Calculated properties

[r2SCAN + defect scattering theory] Mo (molybdenum) (Im3̄m), aluminum substitutional (Al_Mo): dilute-limit defect resistivity per at.% = 5.38 μΩ cm per at.%